First-principles data

We ran PBEsol on a neutral Si interstitial in GeSi3 (Pmn21) (under +1.5% of biaxial strain in the (001) plane, 32-atom cell) and found that its greatest distance moved by any host atom is 0.213 Å.
When a phosphorus-for-oxygen substitution in body-centered tetragonal ZnO (1/16 substitution) is calculated with RPBE, the theoretical largest gap near E_F is 0.698 eV and the theoretical energy separation between the highest filled and lowest empty states is 0.000 eV. In experiments on undoped ZnO (P63mc), the band gap is 3.2 eV (300 K).
We ran PBEsol on the trigonal CoCuAl₃ (112̄0) surface (P3m1) (t_film = 4.0 Å) and found that its E_surf is 1.77 J/m2.
When a tellurium-for-selenium substitution in 2H-WSe₂ (1/16 substitution) is calculated with r²SCANh, the theoretical largest gap near E_F is 1.444 eV and the theoretical energy separation between the highest filled and lowest empty states is 1.444 eV. In the lab, undoped WSe2 (layer-type, P63/mmc) shows a band gap of 1.2 eV.
When Cl substituting for S (next to 3 Cd and 3 Mg) in Mg2CdZnS4 (R-3m) (25% Cl) is calculated with rSCAN (remark: doubtful), the net spin magnetization integrated over the cell is 0.406 Bohr magnetons and the largest atomic spin magnetic moment is 0.116 Bohr magnetons.
We ran PBE+D3(BJ) on an isolated sheet of monoclinic HfZrS₂Te₂ (Pm) (2-layer slab) and found that its cleavage energy is 0.46 J/m2.
We ran PET-OMat-S (machine-learned potential) on CoNiAl2 (P2/m) and found that its G_VRH is 58.05 GPa and its E_Hill is 152.8 GPa.
We ran PBEsol on Sr substituting for Y in Na3CaYSe4 (P-43m) (1 in 4) and found that its unit-cell parameter a is 6.547 Å, its average bond length at the dopant site (4 nearest neighbors) is 3.096 Å and its relative change in mean atomic volume is 3.043 %.
When neutral lutetium on the ruthenium site in tetragonal LuRu₂Si₂ (I4/mmm) (25-atom supercell, referenced to the pure elements) is calculated with PET-MAD-S 1.6 (machine-learned potential), the E_form is 2.55 eV.
When the orthorhombic LiP₅ (100) surface (Pna2₁) (t_film = 5.3 Å) is calculated with HSE06, the theoretical E_g is 1.34 eV.
When the δ-WN (112̄0) surface (t_film = 4.3 Å) is calculated with PBE, the density of states N(E) averaged over approximately E_F ± 0.2 eV is 0.660 states/eV per atom.
When an isolated sheet of monoclinic Zr₂SSe₃ (Cm) (2-layer slab) is calculated with revTPSS (remark: doubtful), the electron effective mass is 0.43 mₑ.
We ran PBEsol on an isolated sheet of Mo₂Se₂STe (remark: doubtful) and found that its conduction band minimum below the vacuum level is 3.59 eV.
When an isolated sheet of monoclinic Sb₂SeTe₂ (Pm) (1-layer-thick film) is calculated with MACE-MPA-0 (machine-learned potential) (remark: doubtful: it includes the strain energy of another functional's geometry), the formation energy is -0.18 eV atom⁻¹.
When the hexagonal TiNbN₂ (112̄0) surface (P6̄m2) (t_film = 7.3 Å) is calculated with r2SCAN (remark: doubtful: it includes the strain energy of another functional's geometry), the E_surf is 2.79 J/m2.
When LaCu4Ni (Cmmm) is calculated with PBEsol, the formation energy is -0.18 eV atom⁻¹. Measurements on LaCu4Ni (P6/mmm) find a formation enthalpy of -93.3 kJ/mol, or -0.161 eV/atom (298 K).
When the orthorhombic Sn₂CGe (100) surface (Pmn2₁) (t_film = 5.8 Å) is calculated with LDA, the WF is 4.62 eV.
When tetragonal BaSrTi₂O₆ (P4mm) is calculated with optB88-vdW, the theoretical largest gap near E_F is 1.798 eV and the theoretical energy separation between the highest filled and lowest empty states is 1.798 eV. When Ba0.5Sr0.5TiO3 (alloy, Pm-3m) is measured, the optical gap is 3.2 eV (film, spin-coated at 8000 rpm on Si, annealed at 850 C, Tauc plot from reflectance).
We ran vdW-DF on alpha-SnO (P4/nmm) (under -0.75% of biaxial strain in the (001) plane) and found that its density of states N(E) averaged over approximately E_F ± 0.4 eV is 0.036 states/eV per atom.
We ran PBE+D3(BJ) on rhombohedral WSSe (R3m) and found that its unit-cell parameter a is 3.220 Å and its lattice constant c is 18.62 Å.
We ran r2SCAN on the tetragonal RuAl₂ (110) surface (I4/mmm) (t_film = 17.8 Å) and found that its WF is 4.43 eV.
When PbSi2C3 (Imm2) is calculated with HSE06, the theoretical E_g is 1.54 eV.
When monoclinic Mg₂Zn₃CdO₆ (Cm) is calculated with PBE (remark: doubtful), the hole effective mass (harmonic mean over directions) is 0.795 mₑ.
When the neutral nitrogen vacancy (next to 2 Hf, 2 Ti and 2 Zr) in monoclinic HfZr₃Ti₂N₆ (Cm) (36-atom supercell, referenced to the pure elements) is calculated with PBEsol, the E_form is 3.14 eV.